Computed values

a collision-limit estimate on r2SCAN-D4//PBE0-D3(BJ) predicts that the gas-phase reaction SF → S + F (remark: not checked against measurements) has an upper bound on log10(k∞/s⁻¹) at 200 °C of -24.2, an upper bound on log10(k∞/s⁻¹) at 300 °C of -17.3 and an upper bound on log10(k∞/s⁻¹) at 400 °C of -12.4.

a collision-limit estimate on ωB97M(2)//PBE0-D3(BJ) predicts that the gas-phase reaction AlMe2(OEt) → AlMe2 + OEt (remark: not checked against measurements) has an upper bound on log10(k∞/s⁻¹) at 200 °C of -35.2, an upper bound on log10(k∞/s⁻¹) at 300 °C of -25.7 and an upper bound on log10(k∞/s⁻¹) at 400 °C of -19.0.

a collision-limit estimate on ωB97M(2)//PBE0-D3(BJ) predicts that the gas-phase reaction SnEtCl3 → SnCl3 + Et (remark: not checked against measurements) has an upper bound on log10(k∞/s⁻¹) at 200 °C of -11.4, an upper bound on log10(k∞/s⁻¹) at 300 °C of -6.0 and an upper bound on log10(k∞/s⁻¹) at 400 °C of -2.2.

a collision-limit estimate on ωB97M(2)//PBE0-D3(BJ) gives the gas-phase reaction PMe2(OMe) → PMe2 + OMe (remark: not checked against measurements) an upper bound on log10(k∞/s⁻¹) at 200 °C of -20.8, an upper bound on log10(k∞/s⁻¹) at 300 °C of -13.9 and an upper bound on log10(k∞/s⁻¹) at 400 °C of -9.1.

a collision-limit estimate on CCSD(T)//PBE0-D3(BJ) predicts that the gas-phase reaction Ag(iPr-fmd) → Ag + iPr-fmd (iPr-fmd: N,N'-diisopropylformamidinato) (remark: not checked against measurements) has an upper bound on log10(k∞/s⁻¹) at 200 °C of -5.9, an upper bound on log10(k∞/s⁻¹) at 300 °C of -1.9 and an upper bound on log10(k∞/s⁻¹) at 400 °C of 1.0.

a collision-limit estimate on ωB97M(2)//PBE0-D3(BJ) gives the gas-phase reaction WBr2 → WBr + Br (remark: not checked against measurements; a ground state's spin is unsure) an upper bound on log10(k∞/s⁻¹) at 200 °C of -26.7, an upper bound on log10(k∞/s⁻¹) at 300 °C of -19.3 and an upper bound on log10(k∞/s⁻¹) at 400 °C of -14.1.

a collision-limit estimate on PBE0-D3(BJ) gives the gas-phase reaction PdCl2(PMe3)2 → PdCl2(PMe3) + PMe3 (remark: not checked against measurements) an upper bound on log10(k∞/s⁻¹) at 200 °C of -0.4, an upper bound on log10(k∞/s⁻¹) at 300 °C of 3.0 and an upper bound on log10(k∞/s⁻¹) at 400 °C of 5.4.

a collision-limit estimate on ωB97M(2)//PBE0-D3(BJ) predicts that the gas-phase reaction Cu(NH2) → Cu + NH2 (remark: not checked against measurements) has an upper bound on log10(k∞/s⁻¹) at 200 °C of -13.4, an upper bound on log10(k∞/s⁻¹) at 300 °C of -8.3 and an upper bound on log10(k∞/s⁻¹) at 400 °C of -4.7.

a collision-limit estimate on PBE0-D3(BJ) predicts that the gas-phase reaction ZrMe(NMe2)3 → ZrMe(NMe2)2 + NMe2 (remark: not checked against measurements) has an upper bound on log10(k∞/s⁻¹) at 200 °C of -19.5, an upper bound on log10(k∞/s⁻¹) at 300 °C of -12.6 and an upper bound on log10(k∞/s⁻¹) at 400 °C of -7.7.

a collision-limit estimate on ωB97M-V//PBE0-D3(BJ) predicts that the gas-phase reaction Pt(PF3)4 → Pt(PF3)3 + PF3 (remark: not checked against measurements) has an upper bound on log10(k∞/s⁻¹) at 200 °C of 8.5, an upper bound on log10(k∞/s⁻¹) at 300 °C of 10.7 and an upper bound on log10(k∞/s⁻¹) at 400 °C of 12.3.

a collision-limit estimate on CCSD(T)//PBE0-D3(BJ) gives the gas-phase reaction Bi(iBu)3 → Bi(iBu)2 + iBu (remark: not checked against measurements) an upper bound on log10(k∞/s⁻¹) at 200 °C of -2.5, an upper bound on log10(k∞/s⁻¹) at 300 °C of 1.6 and an upper bound on log10(k∞/s⁻¹) at 400 °C of 4.5.

a collision-limit estimate on ωB97M-V//PBE0-D3(BJ) predicts that the gas-phase reaction AlBr3(py) → AlBr3 + pyridine (py: pyridine) (remark: not checked against measurements) has an upper bound on log10(k∞/s⁻¹) at 200 °C of 0.0, an upper bound on log10(k∞/s⁻¹) at 300 °C of 3.3 and an upper bound on log10(k∞/s⁻¹) at 400 °C of 5.5.

a collision-limit estimate on r2SCAN-D4//PBE0-D3(BJ) gives the gas-phase reaction TiCl3(NHtBu) → TiCl3 + NHtBu (remark: not checked against measurements) an upper bound on log10(k∞/s⁻¹) at 200 °C of -17.1, an upper bound on log10(k∞/s⁻¹) at 300 °C of -10.7 and an upper bound on log10(k∞/s⁻¹) at 400 °C of -6.2.

a collision-limit estimate on r2SCAN-D4//PBE0-D3(BJ) gives the gas-phase reaction Ru(iPr-amd)2 → Ru(iPr-amd) + iPr-amd (iPr-amd: N,N'-diisopropylacetamidinato) (remark: not checked against measurements; a ground state's spin is unsure) an upper bound on log10(k∞/s⁻¹) at 200 °C of -24.0, an upper bound on log10(k∞/s⁻¹) at 300 °C of -15.9 and an upper bound on log10(k∞/s⁻¹) at 400 °C of -10.3.

a collision-limit estimate on r2SCAN-D4//PBE0-D3(BJ) predicts that the gas-phase reaction Pt(nacnac)2 → Pt(nacnac) + nacnac (nacnac: N,N'-dimethyl-2,4-pentanediiminato) (remark: not checked against measurements) has an upper bound on log10(k∞/s⁻¹) at 200 °C of -20.2, an upper bound on log10(k∞/s⁻¹) at 300 °C of -12.5 and an upper bound on log10(k∞/s⁻¹) at 400 °C of -7.2.

a collision-limit estimate on ωB97M(2)//PBE0-D3(BJ) gives the gas-phase reaction ZnMe(OSiH3) → ZnMe + OSiH3 (remark: not checked against measurements) an upper bound on log10(k∞/s⁻¹) at 200 °C of -33.8, an upper bound on log10(k∞/s⁻¹) at 300 °C of -24.8 and an upper bound on log10(k∞/s⁻¹) at 400 °C of -18.5.